DFT results

Compound & Space group & Case & Functional & Electron work function [eV] & measured \\
\hline
niobium cobalt phosphide Nb4CoP & P4/mcc, tetragonal & (100) slab, top layer half a plane of P, then Nb & DFT (r2SCAN) & 4.20 & - \\
Ti5Si3 & I4/mcm & (110) surface, ending in half a plane of Si over 2 Ti & DFT (r2SCAN) & 3.71 & Ti5Si3 (P63/mcm): work function = 3.71 eV \\
Ba-Pt-Ga compound BaPtGa & P213, cubic & (111) slab, top layer 3 Ga, then Pt & DFT (r2SCAN) & 3.91 & - \\
tantalum phosphide Ta2P & Pnnm, orthorhombic & (110) slab, top layer Ta, then Ta and P & DFT (r2SCAN) & 3.80 & - \\
Ti6ON2(2-1-11) surface & P-31m, trigonal & top layer 3 Ti, then ON2 & DFT (r2SCAN) & 3.99 & - \\
Y-Ru-Zn compound YRu2Zn20 & Fd-3m, cubic & (110) slab, top layer half a plane of RuZn, then 2 Zn & DFT (r2SCAN) & 4.10 & - \\
Nd-Fe-Al compound NdFe4Al8 & I4/mmm, tetragonal & (110) slab, top layer half a plane of Al, then 2 Al and 2 Fe & DFT (r2SCAN) & 4.21 & - \\
scandium sulfide Sc3S4 & C2/m, monoclinic & (201) slab, top layer S, then Sc & DFT (r2SCAN) & 4.01 & - \\